amorphous ternary oxide containing indium and gallium in a mole ratio of 1 to 5, O atom (neighbours Ga at 1.85 Å (which has 4 O), Ga at 1.87 Å (4 O), In at 2.19 Å (6 O)), melt-quench model no. 5, without defects, 1 eV smearing, energy calibration from the experimental ZnO peak position; LAK with a full core hole on r²SCAN geometries (remark: such values missed their lab check; a learned potential made the glass); X-ray absorption onset E_onset at the O K edge (0.25 Mb criterion): 532.62 eV; normalized first moment of the O K-edge XAS spectrum over 528–548 eV: 538.21 eV; 1st peak energy in O K-XANES (of 3 peaks): 534.3 eV; O K-edge XAS peak position (peak 2 of 3): 537.5 eV; photon energy at the 3rd of 3 O K-edge absorption maxima: 544.4 eV
amorphous Ga-Zn oxide (Ga:Zn = 5:1), O atom (of those within 4 Å) whose 1s level changes most at an O vacancy (charge +2); r²SCAN with a full core hole (remark: such values missed their lab check; a learned potential made the glass; some sites include a lasting rearrangement of the glass); onset energy of oxygen K-shell absorption (0.25 Mb crossing, 1 eV spectral broadening, calibrated with the measured ZnO peak, average of the 5 atoms with bonds to 3 Ga and 1 Zn): 532.70 eV; O K-edge XAS centroid (528–548 eV, 1 eV broadening, calibrated to the measured ZnO peak, averaged over 35 sites): 538.65 eV; center of gravity of the O K-edge absorption spectrum between 528 and 548 eV (broadened by 1 eV, calibrated against the measured peak of ZnO, lowest of 35 sites): 538.20 eV; O K-edge absorption centroid (528–548 eV, 1 eV broadening, calibrated to the measured ZnO peak, maximum over 35 sites): 539.19 eV; 1σ spread of the O K-edge absorption centroid over 35 sites: 0.25 eV; site-averaged O K-edge NEXAFS centroid for the 6 atoms with a first coordination shell of 2 Ga and 1 Zn (528–548 eV window, 1 eV broadening, calibrated to the experimental peak position of ZnO): 538.63 eV
amorphous ternary oxide containing indium and zinc in a mole ratio of 5 to 1, O atom (neighbours In at 2.18 Å (which has 6 O), In at 2.23 Å (5 O), In at 2.28 Å (6 O), In at 2.29 Å (6 O)), melt-quench model no. 5, without defects, 1 eV smearing, energy calibration from the experimental ZnO peak position; r²SCAN with half a core hole (remark: such values missed their lab check; a learned potential made the glass); X-ray absorption onset E_onset at the O K edge (0.25 Mb criterion): 531.19 eV; normalized first moment of the O K-edge XAS spectrum over 528–548 eV: 538.03 eV; 1st peak energy in O K-XANES (of 3 peaks): 533.8 eV; O K-edge XAS peak position (peak 2 of 3): 537.5 eV; photon energy at the 3rd of 3 O K-edge absorption maxima: 544.3 eV
In2O3 in the amorphous state, O atom (neighbours In at 2.07 Å (which has 5 O), In at 2.12 Å (6 O), In at 2.15 Å (6 O); 2.21 Å from the defect) at an O vacancy (charge +2; the missing O was bonded to 3 In; nearest metals In at 2.0 Å, In at 2.1 Å, In at 2.2 Å, In at 3.4 Å and In at 3.6 Å), convolved with a 1 eV broadening function, energies calibrated on the observed peak of ZnO; r²SCAN with half a core hole (remark: such values missed their lab check; a learned potential made the glass); X-ray absorption onset E_onset at the O K edge (0.25 Mb criterion): 531.30 eV; normalized first moment of the O K-edge XAS spectrum over 528–548 eV: 537.93 eV; 1st peak energy in O K-XANES (of 2 peaks): 533.8 eV; O K-edge XAS peak position (peak 2 of 2): 536.4 eV
non-crystalline In–Ga–Zn oxide with [In]:[Ga]:[Zn] = 4:2:3, O atom (neighbours In at 2.06 Å (which has 5 O), In at 2.15 Å (6 O), In at 2.25 Å (5 O)), melt-quench model no. 6, without defects, 1 eV smearing, energy calibration from the experimental ZnO peak position; LAK with a full core hole on r²SCAN geometries (remark: such values missed their lab check; a learned potential made the glass); X-ray absorption onset E_onset at the O K edge (0.25 Mb criterion): 530.92 eV; normalized first moment of the O K-edge XAS spectrum over 528–548 eV: 538.21 eV; 1st peak energy in O K-XANES (of 5 peaks): 532.9 eV; O K-edge XAS peak position (peak 2 of 5): 536.3 eV; photon energy at the 3rd of 5 O K-edge absorption maxima: 541.9 eV; 4th peak energy in O K-XANES (of 5 peaks): 544.5 eV
amorphous ternary oxide containing indium and gallium in a mole ratio of 1 to 1, O atom (neighbours Ga at 1.93 Å (which has 5 O), In at 2.05 Å (5 O), In at 2.17 Å (6 O)), melt-quench model no. 7, without defects, 1 eV smearing, energy calibration from the experimental ZnO peak position; r²SCAN with a full core hole (remark: such values missed their lab check; a learned potential made the glass); X-ray absorption onset E_onset at the O K edge (0.25 Mb criterion): 531.13 eV; normalized first moment of the O K-edge XAS spectrum over 528–548 eV: 538.41 eV; 1st peak energy in O K-XANES (of 3 peaks): 532.9 eV; O K-edge XAS peak position (peak 2 of 3): 537.7 eV; photon energy at the 3rd of 3 O K-edge absorption maxima: 546.0 eV
amorphous ternary oxide containing gallium and zinc in a mole ratio of 2 to 1, O atom (neighbours Ga at 1.82 Å (which has 4 O), Ga at 1.83 Å (4 O), Zn at 2.02 Å (4 O); 2.28 Å from the defect) at an O vacancy (charge +2; the missing O was bonded to 3 Ga; nearest metals Ga at 2.3 Å, Ga at 2.4 Å, Ga at 2.7 Å, Zn at 2.9 Å and Ga at 3.1 Å), convolved with a 1 eV broadening function, energies calibrated on the observed peak of ZnO; LAK with a full core hole on r²SCAN geometries (remark: such values missed their lab check; a learned potential made the glass; includes a lasting rearrangement of the glass); X-ray absorption onset E_onset at the O K edge (0.25 Mb criterion): 532.63 eV; normalized first moment of the O K-edge XAS spectrum over 528–548 eV: 538.74 eV; 1st peak energy in O K-XANES (of 2 peaks): 535.6 eV; O K-edge XAS peak position (peak 2 of 2): 546.4 eV
amorphous ternary oxide containing indium and zinc in a mole ratio of 2 to 1, O atom (neighbours In at 2.05 Å (which has 6 O), In at 2.09 Å (5 O), In at 2.13 Å (6 O), In at 2.45 Å (6 O)), melt-quench model no. 3, without defects, 1 eV smearing, energy calibration from the experimental ZnO peak position; r²SCAN with a full core hole (remark: such values missed their lab check; a learned potential made the glass); X-ray absorption onset E_onset at the O K edge (0.25 Mb criterion): 531.72 eV; normalized first moment of the O K-edge XAS spectrum over 528–548 eV: 538.51 eV; 1st peak energy in O K-XANES (of 4 peaks): 533.6 eV; O K-edge XAS peak position (peak 2 of 4): 537.3 eV; photon energy at the 3rd of 4 O K-edge absorption maxima: 539.2 eV; 4th peak energy in O K-XANES (of 4 peaks): 544.0 eV
amorphous ternary oxide containing indium and zinc in a mole ratio of 1 to 2, O atom (neighbours Zn at 1.90 Å (which has 4 O), Zn at 2.01 Å (5 O), In at 2.10 Å (5 O)), melt-quench model no. 1, without defects, 1 eV smearing, energy calibration from the experimental ZnO peak position; LAK with a full core hole on r²SCAN geometries (remark: such values missed their lab check; a learned potential made the glass); X-ray absorption onset E_onset at the O K edge (0.25 Mb criterion): 531.29 eV; normalized first moment of the O K-edge XAS spectrum over 528–548 eV: 538.72 eV; 1st peak energy in O K-XANES (of 4 peaks): 533.1 eV; O K-edge XAS peak position (peak 2 of 4): 537.7 eV; photon energy at the 3rd of 4 O K-edge absorption maxima: 540.1 eV; 4th peak energy in O K-XANES (of 4 peaks): 544.2 eV
a-InGaZnO4 cooled at a rate of 3 × 10¹² K/s, O atom (of a hydroxyl; neighbours In at 2.14 Å (which has 5 O), In at 2.25 Å (5 O); H at 0.979 Å; 0.98 Å from the defect) at interstitial H (charge +1; as a hydroxyl; nearest metals In at 2.6 Å, In at 2.6 Å, In at 2.6 Å, Zn at 2.7 Å and Zn at 3.0 Å), convolved with a 1 eV broadening function, energies calibrated on the observed peak of ZnO; r²SCAN with a full core hole (remark: such values missed their lab check; a learned potential made the glass); X-ray absorption onset E_onset at the O K edge (0.25 Mb criterion): 532.81 eV; normalized first moment of the O K-edge XAS spectrum over 528–548 eV: 539.20 eV; 1st peak energy in O K-XANES (of 3 peaks): 533.9 eV; O K-edge XAS peak position (peak 2 of 3): 536.7 eV; photon energy at the 3rd of 3 O K-edge absorption maxima: 538.6 eV
amorphous Ga-Zn oxide (Ga:Zn = 1:1), O atom (neighbours Ga at 1.83 Å (which has 4 O), Ga at 1.83 Å (4 O), Zn at 1.95 Å (4 O)), defect-free, quenched sample 5, 1 eV broadening, energy scale calibrated to ZnO's measured peak; LAK with a full core hole on r²SCAN geometries (remark: such values missed their lab check; a learned potential made the glass); X-ray absorption onset E_onset at the O K edge (0.25 Mb criterion): 532.90 eV; normalized first moment of the O K-edge XAS spectrum over 528–548 eV: 538.65 eV; 1st peak energy in O K-XANES (of 2 peaks): 537.0 eV; O K-edge XAS peak position (peak 2 of 2): 544.6 eV
amorphous In-Ga oxide (In:Ga = 3:1), O atom (neighbours Ga at 1.86 Å (which has 4 O), In at 2.14 Å (6 O), In at 2.32 Å (6 O), In at 2.39 Å (6 O)), defect-free, quenched sample 7, 1 eV broadening, energy scale calibrated to ZnO's measured peak; r²SCAN with half a core hole (remark: such values missed their lab check; a learned potential made the glass); X-ray absorption onset E_onset at the O K edge (0.25 Mb criterion): 532.21 eV; normalized first moment of the O K-edge XAS spectrum over 528–548 eV: 538.49 eV; 1st peak energy in O K-XANES (of 2 peaks): 534.4 eV; O K-edge XAS peak position (peak 2 of 2): 538.7 eV
amorphous Ga-Zn oxide (Ga:Zn = 1:2), O atom (neighbours Ga at 1.85 Å (which has 4 O), Zn at 1.97 Å (3 O), Zn at 2.06 Å (3 O), Zn at 2.09 Å (5 O); 2.75 Å from the defect) at an O vacancy (charge 0; the missing O was bonded to 1 Ga and 2 Zn; nearest metals Ga at 1.5 Å, Zn at 1.6 Å, Zn at 2.0 Å, Ga at 3.1 Å and Zn at 3.6 Å), 1 eV broadening, energy scale calibrated to ZnO's measured peak; LAK with a full core hole on r²SCAN geometries (remark: such values missed their lab check; a learned potential made the glass); X-ray absorption onset E_onset at the O K edge (0.25 Mb criterion): 531.90 eV; normalized first moment of the O K-edge XAS spectrum over 528–548 eV: 538.69 eV; 1st peak energy in O K-XANES (of 2 peaks): 537.0 eV; O K-edge XAS peak position (peak 2 of 2): 541.9 eV
non-crystalline In–Ga–Zn oxide with [In]:[Ga]:[Zn] = 3:2:1, O atom (neighbours Ga at 1.88 Å (which has 4 O), Ga at 1.93 Å (4 O), In at 2.13 Å (6 O); 1.45 Å from the defect) at an O vacancy (charge +2; the missing O was bonded to 1 In and 2 Ga; nearest metals Ga at 1.7 Å, In at 2.3 Å, Ga at 2.9 Å, Ga at 3.0 Å and In at 3.5 Å), convolved with a 1 eV broadening function, energies calibrated on the observed peak of ZnO; r²SCAN with a full core hole (remark: such values missed their lab check; a learned potential made the glass); X-ray absorption onset E_onset at the O K edge (0.25 Mb criterion): 532.28 eV; normalized first moment of the O K-edge XAS spectrum over 528–548 eV: 538.24 eV; 1st peak energy in O K-XANES (of 2 peaks): 534.4 eV; O K-edge XAS peak position (peak 2 of 2): 537.9 eV
amorphous Ga-Zn oxide (Ga:Zn = 1:5), O atom (neighbours Zn at 1.96 Å (which has 4 O), Zn at 1.97 Å (3 O), Zn at 2.05 Å (4 O), Zn at 2.09 Å (4 O); 2.95 Å from the defect) at an O vacancy (charge 0; the missing O was bonded to 2 Ga and 1 Zn; nearest metals Ga at 1.6 Å, Ga at 1.8 Å, Zn at 2.5 Å, Zn at 3.0 Å and Zn at 3.4 Å), 1 eV broadening, energy scale calibrated to ZnO's measured peak; r²SCAN with a full core hole (remark: such values missed their lab check; a learned potential made the glass); X-ray absorption onset E_onset at the O K edge (0.25 Mb criterion): 531.66 eV; normalized first moment of the O K-edge XAS spectrum over 528–548 eV: 538.80 eV; 1st peak energy in O K-XANES (of 3 peaks): 533.5 eV; O K-edge XAS peak position (peak 2 of 3): 539.0 eV; photon energy at the 3rd of 3 O K-edge absorption maxima: 544.2 eV
non-crystalline In–Ga–Zn oxide with [In]:[Ga]:[Zn] = 2:3:1, O atom (of a hydroxyl; neighbours Ga at 1.91 Å (which has 5 O), In at 2.37 Å (6 O); H at 0.974 Å; 0.97 Å from the defect) at interstitial H (charge +1; as a hydroxyl; nearest metals Ga at 2.3 Å, Ga at 2.6 Å, In at 2.6 Å, In at 3.0 Å and Ga at 3.0 Å), convolved with a 1 eV broadening function, energies calibrated on the observed peak of ZnO; r²SCAN with a full core hole (remark: such values missed their lab check; a learned potential made the glass); X-ray absorption onset E_onset at the O K edge (0.25 Mb criterion): 533.22 eV; normalized first moment of the O K-edge XAS spectrum over 528–548 eV: 539.17 eV; 1st peak energy in O K-XANES (of 3 peaks): 536.2 eV; O K-edge XAS peak position (peak 2 of 3): 537.8 eV; photon energy at the 3rd of 3 O K-edge absorption maxima: 540.9 eV
non-crystalline In–Ga–Zn oxide with [In]:[Ga]:[Zn] = 1:3:6, O atom (neighbours Ga at 1.80 Å (which has 4 O), Zn at 1.91 Å (4 O), Zn at 1.92 Å (4 O)), melt-quench model no. 6, without defects, 1 eV smearing, energy calibration from the experimental ZnO peak position; r²SCAN with a full core hole (remark: such values missed their lab check; a learned potential made the glass); X-ray absorption onset E_onset at the O K edge (0.25 Mb criterion): 532.37 eV; normalized first moment of the O K-edge XAS spectrum over 528–548 eV: 538.76 eV; 1st peak energy in O K-XANES (of 4 peaks): 534.2 eV; O K-edge XAS peak position (peak 2 of 4): 536.5 eV; photon energy at the 3rd of 4 O K-edge absorption maxima: 540.0 eV; 4th peak energy in O K-XANES (of 4 peaks): 547.1 eV
amorphous In-Ga-Zn oxide (In:Ga:Zn = 4:1:1), O atom (neighbours Ga at 1.90 Å (which has 5 O), Zn at 2.05 Å (4 O), Zn at 2.06 Å (4 O), In at 2.16 Å (7 O)), defect-free, quenched sample 6, 1 eV broadening, energy scale calibrated to ZnO's measured peak; r²SCAN with a full core hole (remark: such values missed their lab check; a learned potential made the glass); X-ray absorption onset E_onset at the O K edge (0.25 Mb criterion): 532.06 eV; normalized first moment of the O K-edge XAS spectrum over 528–548 eV: 538.67 eV; 1st peak energy in O K-XANES (of 5 peaks): 533.6 eV; O K-edge XAS peak position (peak 2 of 5): 536.0 eV; photon energy at the 3rd of 5 O K-edge absorption maxima: 539.3 eV; 4th peak energy in O K-XANES (of 5 peaks): 541.6 eV
non-crystalline In–Ga–Zn oxide with [In]:[Ga]:[Zn] = 1:4:1, O atom (of a hydroxyl; neighbours Ga at 1.93 Å (which has 4 O), Ga at 1.98 Å (5 O); H at 1.003 Å; 1.0 Å from the defect) at interstitial H (charge +1; as a hydroxyl; nearest metals Ga at 2.3 Å, Ga at 2.4 Å, Ga at 2.7 Å, Ga at 3.0 Å and Ga at 3.0 Å), convolved with a 1 eV broadening function, energies calibrated on the observed peak of ZnO; r²SCAN with half a core hole (remark: such values missed their lab check; a learned potential made the glass); X-ray absorption onset E_onset at the O K edge (0.25 Mb criterion): 534.14 eV; normalized first moment of the O K-edge XAS spectrum over 528–548 eV: 540.29 eV; 1st peak energy in O K-XANES (of 2 peaks): 535.7 eV; O K-edge XAS peak position (peak 2 of 2): 541.3 eV
amorphous ternary oxide containing indium and gallium in a mole ratio of 1 to 2, O atom (neighbours Ga at 1.83 Å (which has 4 O), Ga at 1.87 Å (5 O), In at 2.16 Å (6 O)), melt-quench model no. 5, without defects, 1 eV smearing, energy calibration from the experimental ZnO peak position; r²SCAN with a full core hole (remark: such values missed their lab check; a learned potential made the glass); X-ray absorption onset E_onset at the O K edge (0.25 Mb criterion): 532.79 eV; normalized first moment of the O K-edge XAS spectrum over 528–548 eV: 538.58 eV; 1st peak energy in O K-XANES (of 3 peaks): 534.4 eV; O K-edge XAS peak position (peak 2 of 3): 537.2 eV; photon energy at the 3rd of 3 O K-edge absorption maxima: 539.7 eV
non-crystalline In–Ga–Zn oxide with [In]:[Ga]:[Zn] = 5:1:6, O atom (of a hydroxyl; neighbours In at 2.18 Å (which has 5 O), In at 2.22 Å (6 O), In at 2.55 Å (6 O); H at 0.971 Å; 0.97 Å from the defect) at interstitial H (charge +1; as a hydroxyl; nearest metals In at 2.6 Å, In at 2.7 Å, In at 2.7 Å, Zn at 2.9 Å and Ga at 2.9 Å), convolved with a 1 eV broadening function, energies calibrated on the observed peak of ZnO; r²SCAN with half a core hole (remark: such values missed their lab check; a learned potential made the glass; includes a lasting rearrangement of the glass); X-ray absorption onset E_onset at the O K edge (0.25 Mb criterion): 533.23 eV; normalized first moment of the O K-edge XAS spectrum over 528–548 eV: 539.64 eV; 1st peak energy in O K-XANES (of 4 peaks): 535.4 eV; O K-edge XAS peak position (peak 2 of 4): 538.5 eV; photon energy at the 3rd of 4 O K-edge absorption maxima: 541.2 eV; 4th peak energy in O K-XANES (of 4 peaks): 546.1 eV
non-crystalline In–Ga–Zn oxide with [In]:[Ga]:[Zn] = 1:1:2, O atom (neighbours Ga at 1.91 Å (which has 4 O), Zn at 1.94 Å (4 O), Zn at 1.99 Å (3 O), Zn at 2.13 Å (4 O); 2.28 Å from the defect) at an O vacancy (charge +2; the missing O was bonded to 1 Ga and 3 Zn; nearest metals Zn at 2.2 Å, Zn at 2.3 Å, Zn at 2.3 Å, Ga at 2.7 Å and Zn at 3.2 Å), convolved with a 1 eV broadening function, energies calibrated on the observed peak of ZnO; r²SCAN with a full core hole (remark: such values missed their lab check; a learned potential made the glass); X-ray absorption onset E_onset at the O K edge (0.25 Mb criterion): 532.22 eV; normalized first moment of the O K-edge XAS spectrum over 528–548 eV: 538.59 eV; 1st peak energy in O K-XANES (of 2 peaks): 535.5 eV; O K-edge XAS peak position (peak 2 of 2): 542.3 eV
non-crystalline In–Ga–Zn oxide with [In]:[Ga]:[Zn] = 1:2:1, O atom (neighbours Ga at 1.85 Å (which has 4 O), Ga at 1.87 Å (5 O), Zn at 2.00 Å (4 O), Ga at 2.14 Å (5 O)), melt-quench model no. 7, without defects, 1 eV smearing, energy calibration from the experimental ZnO peak position; LAK with a full core hole on r²SCAN geometries (remark: such values missed their lab check; a learned potential made the glass); X-ray absorption onset E_onset at the O K edge (0.25 Mb criterion): 533.36 eV; normalized first moment of the O K-edge XAS spectrum over 528–548 eV: 539.18 eV; 1st peak energy in O K-XANES (of 3 peaks): 535.5 eV; O K-edge XAS peak position (peak 2 of 3): 539.5 eV; photon energy at the 3rd of 3 O K-edge absorption maxima: 544.3 eV
non-crystalline In–Ga–Zn oxide with [In]:[Ga]:[Zn] = 1:3:2, O atom (neighbours Ga at 1.89 Å (which has 5 O), Ga at 1.90 Å (4 O), Zn at 1.95 Å (4 O), Zn at 2.32 Å (5 O)), melt-quench model no. 6, without defects, 1 eV smearing, energy calibration from the experimental ZnO peak position; r²SCAN with half a core hole (remark: such values missed their lab check; a learned potential made the glass); X-ray absorption onset E_onset at the O K edge (0.25 Mb criterion): 532.89 eV; normalized first moment of the O K-edge XAS spectrum over 528–548 eV: 539.06 eV; O K-edge XAS peak position (only peak): 538.3 eV